First-principles data

| crystal | symmetry | system | method | remark | result |
|---|---|---|---|---|---|
| (2×1)-O on Mo(110), 0.5 ML, threefold hollow adsorption | - | band of the antisymmetric C-H stretch of CH3 bonded to Si (6 modes per cell) at the reacting site after the step SiMe3(NMe2) → SiMe3* + NMe2*, 1.1 nm² cell | r2SCAN+rVV10 | such values missed their lab check in r2SCAN+rVV10; the product may have lower forms | harmonic wavenumber of the lowest mode in the band 3069 1/cm; max. harmonic freq. in the band 3131 1/cm |
| bare Pt(111) | - | surface Pt atom (bonded to 9 Pt, and to N of the adsorbate; level with the adsorbate-free surface's top heavy atom; one of 3 alike) beside the adsorbed product of the step N2H4 → NHNH2* + H* (N2H4 dissociates at a bond to H), coverage 0.94 per nm² | r2SCAN on r2SCAN+rVV10 geometries | the program warned about the relaxation's electronic state; the product may have lower forms | net Bader charge of the platinum atom in the ground state 0.11 e; atoms-in-molecules (AIM) charge on Pt with the core vacancy present and its charge counted 0.13 e |
| amorphous oxide of In and Zn in the atomic ratio 2:1 | - | In atom (neighbours O at 2.13, 2.17, 2.17 and 2.18 Å; nearest metal Zn at 3.10 Å; 2.05 Å from the defect) with the most spin in its sphere at an O vacancy holding one H (charge 0; as H on metal; the missing O was bonded to 2 In and 1 Zn; nearest metals In at 2.1 Å, In at 2.2 Å, Zn at 2.8 Å, In at 3.5 Å and Zn at 3.7 Å) | LAK on r2SCAN geometries | a learned potential made the glass; it may ionize in a larger cell; this form is never the stable one in HSE06 | s contribution to the local spin moment in the PAW sphere 0.169 electrons; p-electron spin moment of the atom within its PAW sphere 0.095 electrons; d contribution to the atomic spin moment inside the PAW sphere -0.002 electrons |
| Sn at the Σ9 (221)[1-10] symmetric tilt grain boundary in fcc Rh | - | substituting for Rh, 4.62 solute atoms per nm² | PBEsol + Landauer transport | the same calculation in r2SCAN missed its lab check on pure metals' clean boundaries; may not be converged | excess specific resistance relative to the clean boundary 0.216 fΩ m²; RA 0.623 fΩ m²; mean electron reflectance 58.3 %; Landauer conductance per unit cross-sectional area 0.9353 ×10¹⁵ S/m² |
| Ta(NtBu)(NEt2)3 adsorbed on Si(110), with one H on each top Si atom | - | coverage 0.60 per nm², intact | RPBE-D3//r2SCAN+rVV10 | not checked against measurements | adsorption energy, negative when adsorption is favourable -0.77 eV |
| interstitial H near the interfaces of ZrO2 over SiO2 on Si(001) | - | 0.7 Å into the amorphous SiO2 from interface 1, the upper (001) face of Si against SiO2, bonded to 2 Si at charge +1, bonded to 1 Zr at charge -1 | TASK | one site in one model; one charge is only metastable; its rebonding leaves an atom further out short of a bond; its depth differs with its charge; the same calculation in HSE06 missed its lab check | 0/-1 CTL with respect to the VBM of Si -1.33 eV |
| amorphous oxide of Ga and Zn in the atomic ratio 1:5 | - | Ga atom (bonded to 4 O; 3.56 Å from the defect) at interstitial H (charge -1; as H on metal; nearest metals Zn at 1.6 Å, Zn at 1.7 Å, Ga at 3.3 Å, Zn at 3.4 Å and Zn at 3.5 Å) | DFT-r2SCAN | not checked against measurements; a learned potential made the glass; usually not the lowest form at this charge; includes a lasting rearrangement of the glass; without the cell's charged background, about 0.2 eV higher per unit of positive charge; with the core hole its sign may differ | initial-state Ga 1s core-level binding energy shift relative to the Ga average in the defect-free film 0.45 eV; initial-state ΔBE(Ga 1s) vs. the same atom without the defect 0.14 eV |
| Ta2C | P-3m1 | F migration by the interstitial mechanism, in the fastest direction, within the (001) plane, under 1 bar each of HF and H2, as if the solution stayed dilute and no compound formed | PBEsol + harmonic transition-state theory on rescaled r2SCAN geometries and vibrations | not checked against measurements; one saddle of the network is mostly a move of host atoms, with an assumed prefactor | log₁₀ of the permeability Φ (atoms m⁻¹ s⁻¹) at 100 °C -31.3; log₁₀ of the permeability Φ (atoms m⁻¹ s⁻¹) at 400 °C -9.6; log₁₀ of the permeability Φ (atoms m⁻¹ s⁻¹) at 800 °C 0.5 |
| monoclinic HfO2(-111) ALD starting surface with 2.3 terminal hydroxyls and 2.3 bridging hydroxyls (OH) per nm² | - | reaction O-Hf(NEtMe)3* → O-Hf(NEtMe)(NMeCHMe)* + HNEtMe (hydrogen transfer between ligands; following O-H* + Hf(NEtMe)4 → O-Hf(NEtMe)3* + HNEtMe; the grafted Hf is bonded to two O of the surface), 1.31 nm² cell | RPBE//r2SCAN+rVV10 | not checked against measurements | Ea,fwd, largest local-minimum-to-saddle rise 1.45 eV |
| Al/Co-terminated CoAl(110) with one Al atom 2.1 Å below the surface replaced by Sc | - | - | r2SCAN+rVV10 on rescaled rev-vdW-DF2 geometries | the same calculation in rev-vdW-DF2 missed its lab check on pure metals; the slab may have a lower magnetic state | Sc_Al defect formation energy with chemical potentials from solid Sc and solid Al 0.86 eV; impurity segregation energy, E(this site) − E(same site type 4.1 Å deep) -0.07 eV |
| zinc-blende SiC | - | P–vacancy complex (P_Si–V_C), 3C polytype, charge +2, spin 1/2, about C3v symmetry, nucleus: Si with 4 C at 1.88 to 1.89 Å, 4.43 Å from the atom with the most spin, mean of 3 alike | PBEsol on HSE06 geometries | the isotropic part lacks core polarization | isotropic hyperfine constant a(²⁹Si) -5.80 MHz; ²⁹Si anisotropic hyperfine parameter b (with A∥ = a + 2b) -0.46 MHz |
| cubic W | Im-3m | W-site Pt impurity at the mixed dislocation (b = 1/2⟨111⟩, character angle 71°), Burgers vector 1/2⟨111⟩, line along ⟨111⟩, glide plane (110), one defect per 8.2 Å of line | RPBE on PBEsol geometries | the same calculation in r2SCAN missed its lab check | defect–dislocation binding energy, positive for attraction 1.26 eV |
| bare anatase TiO2(101) | - | Si atom (bonded to 4 F, and to O of the surface) of intact adsorbed SiF4, coverage 0.86 per nm² | r2SCAN on r2SCAN+rVV10 geometries | at best metastable, as a reacted form is lower | net Bader charge of the silicon atom in the ground state 3.27 e; atoms-in-molecules (AIM) charge on Si with the core vacancy present and its charge counted 3.54 e; extra electrons in the adsorbate's Bader volumes with the core hole relative to the ground state (overestimate of charge transfer) 0.31 |
| bare Ni(111) surface | - | ordered monolayer of the thiol C12H26S (R-SH → RS* + ½ H2, R = dodecyl), 5.5 molecules per nm², 2 per cell | BEEF-vdW on rev-vdW-DF2 geometries | this kind of calculation missed its lab check; such changes were mostly too negative; not fully relaxed | work function difference (coated minus uncoated) -1.55 eV |
| bare tetragonal SrTiO3(001), TiO2-ended | - | ordered monolayer of the thiol C4H10S (R-SH → RS* + H*, R = butyl, H* on a surface anion), 4.95 molecules per nm², 3 per cell | BEEF-vdW on rev-vdW-DF2 geometries | not checked against measurements; protons moved, so the layer isn't quite the equation's product | average reaction energy per adsorbate (uncoated surface and gas as reference, negative = favourable) -0.98 eV |
| second transition state in the aqueous cleavage of the Si-N bond of Si(OH)F2-NHSiH3 (a cluster model of silicon nitride) by two HF | - | 3 further explicit waters, etchant at 1 mol/L, its parts already together, associative path; at this point: H transfer | B3LYP-D4/C-PCM | - | length of the Si–N bond to the leaving group 1.797 Å; imaginary frequency magnitude 465 1/cm |
| As adatom defect in free-standing monolayer WSe2 (2H phase) | - | - | rev-vdW-DF2 | the same atoms are lower as another defect; not checked against measurements | neutral defect formation energy relative to bulk As 2.92 eV |
| aqueous-phase oxidation of the Ge-Ge bond of GeH(GeH3)(OH)-GeH3 (Ge cluster model) by H2O2 + HF | - | 3 further explicit waters, etchant at 1 mol/L, its parts already together, multistep oxidation | ωB97M-V/C-PCM//B3LYP-D4 | this method missed its lab check; ωB97M-V's barriers for Ge and SiGe are far above those from measured etch rates | ΔG‡ at 25 °C (maximum rise in G from the reactants or any prior minimum) 135.0 kJ/mol; per-bond log10 TST rate (rate in s⁻¹) for 1 M preassociated etchant at T = 25 °C -10.9 |
| A-La2O3 | - | Si–Sr complex (Si_La–Sr_La), charge +1, spin 1/2, about C1 symmetry, nucleus: Si with 4 O at 1.65 to 1.67 Å, part of the defect, 3.4 Å from the atom with the most spin | DD-PBE0 on HSE06 geometries | a lower, rearranged state exists | net spin within the atom's Voronoi cell 0.000 electrons |
| freestanding (110)-oriented nonpolar Pbcn ZrO2 thin film with a thickness of 6 cation layers | - | indexed on a 5.0 × 5.6 × 5.2 Å cell, bare, held to its symmetry | r2SCAN on r2SCAN+rVV10 geometries | not checked against measurements; the Pbcn crystal isn't quite a minimum; keeps its phase only while its symmetry is held | surface energy σ (mean of both faces) 1.52 J/m2; ΔE vs. bulk monoclinic (P21/c) 434.0 meV per cation; magnitude of the vacuum-level offset between the two faces 0.00 eV |
| H3PO4-mediated Si–N bond cleavage in the Si(NH2)2(OH)-NHSiH3 cluster model of SiN_x in water | - | 2 further explicit waters, etchant at 1 mol/L, associative path | ωB97M-V/SMD//B3LYP-D4 | this method missed its lab check; the change with temperature is unreliable; probably overstates the barrier, as another protonated group would leave first; another path, with a much lower barrier, may be taken instead; ωB97M-V's Si-N barriers are far below those from measured etch rates | ΔG‡ at 80 °C (maximum rise in G from the reactants or any prior minimum) 47.2 kJ/mol; log10 of the Eyring rate constant per bond (s⁻¹) at 80 °C and 1 M etchant 5.9; ΔG‡ at 160 °C (maximum rise in G from the reactants or any prior minimum) 49.0 kJ/mol; log10 of the Eyring rate constant per bond (s⁻¹) at 160 °C and 1 M etchant 7.0 |
| protonolysis reaction SnH3(CH3)(g) + H2(g) → SnH4(g) + CH4(g) | - | - | ωB97X-D3(BJ) | - | activation entropy at 298 K and 1 bar relative to the separated reactants on the singlet surface -110.6 J/(mol K); ΔE_ZPE (singlet TS minus separated reactants) 5.7 kJ/mol |
| cubic SrTiO3 (Pm-3m) with Y on 3.7% of the Sr sites (6.2×10²⁰ cm⁻³) | - | periodic array of neutral dopants, at the undoped r2SCAN lattice, no spin-orbit coupling | DFT-r2SCAN | not checked against measurements | theoretical undoped host band gap 2.279 eV |
| single Ta adatom on Ti(0001) with both in-plane lattice constants reduced by 1.5% | - | - | DFT-PBEsol | not checked against measurements; the program warned about an electronic state; functionals disagree on its spin | adatom migration barrier for hopping in the most favorable direction 0.064 eV |
| polar orthorhombic (Pca21) Hf0.5Zr0.5O2 with Ca on 6.25% of the cation sites and compensating vacancies on 3.12% of the O sites | - | (111) film at -2% biaxial strain, one quasi-random Hf15Zr15Ca2O62 cell, uniform polarization reversal through the tetragonal structure | HSE06 on r2SCAN+rVV10 geometries | not checked against measurements; the tetragonal structure is distorted; the reversed state isn't stable | barrier for reaching the tetragonal structure 14.3 meV per formula unit |
| C | Fd-3m | Li on C's site, charge +1, spin 1, about C3v symmetry, nucleus: C with 4 C at 1.47 to 1.55 Å, 1.47 Å from the atom with the most spin, mean of 6 alike | PBEsol on HSE06 geometries | may be spin-contaminated | isotropic HFCC for ¹³C -5.42 MHz; axial component b of the carbon-13 hyperfine tensor (A∥ = a + 2b) 1.29 MHz; net spin within the atom's Voronoi cell 0.015 electrons |
| reaction Ti(HN(CH3)2)CpN* → TiCpN* + HN(CH3)2* on N/Ti-terminated TiN(100) | - | - | harmonic transition-state theory on optB88-vdW//rev-vdW-DF2 | the same calculation in rev-vdW-DF2 missed its lab check on barriers; a lower minimum than the products' lies just after the saddle | log₁₀(k_−1/s⁻¹), reverse step, per site with θ = 1 for each reacting adsorbate, T = 300 °C 3.9 |
| OH-terminated amorphous InGaZnO4 (6.9 OH nm⁻²) | - | band of the O-H stretch of hydrogen-bonded OH bonded to Ga and In (one mode per cell) at the reacting site after the step O-SiH2(NEt2)* + H2O → O-SiH2(OH)* + HNEt2 (earlier: SiH2(NEt2)2 binds at O-H and loses NEt2 as HNEt2), 1.2 nm² cell | DFT-PBEsol | one small patch, and a learned potential made the glass; the product may have lower forms | mean bond distance of the stretching bonds 1.013 Å |
| gaseous Cr(CO)4(CNMe) | - | name: tetracarbonyl(methyl isocyanide)chromium | PBE0-D3(BJ)//ωB97X-D3(BJ) | the double hybrid and the other functionals disagree | vertical IP 7.31 eV |
| gaseous VMe | - | name: methylvanadium | binary-encounter-Bethe (BEB) theory on G0W0 levels//ωB97X-D3(BJ) | not checked against measurements | total ionisation cross section σ_ion for 8 eV electrons 0.204 Å²; total ionisation cross section σ_ion for 10 eV electrons 0.905 Å²; total ionisation cross section σ_ion for 12 eV electrons 1.73 Å²; total ionisation cross section σ_ion for 15 eV electrons 3.08 Å²; total ionisation cross section σ_ion for 20 eV electrons 4.99 Å²; total ionisation cross section σ_ion for 30 eV electrons 7.26 Å² |
| cadmoselite (CdSe) | - | Nb-for-Cd substitution | r2SCAN+rVV10 with HSE06 band edges | a charge may not be stable; a further charge may be stable | maximum stable charge state 3 e |
| gaseous SiF3(iPr-amd) | - | name: (N,N'-diisopropylacetamidinato)trifluorosilane | ωB97M-V//ωB97X-D3(BJ) | the ion is at best metastable | proportion of C 2p character in the extra electron's orbital in the optimised anion structure 47 %; proportion of N 2p character in the extra electron's orbital in the optimised anion structure 27 %; proportion of H 1s character in the extra electron's orbital in the optimised anion structure 7 %; proportion of C 2s character in the extra electron's orbital in the optimised anion structure 6 %; proportion of Si 3p character in the extra electron's orbital in the optimised anion structure 4 %; share of the attached electron's orbital in the relaxed anion not accounted for by the isolated atoms' occupied shells 7 % |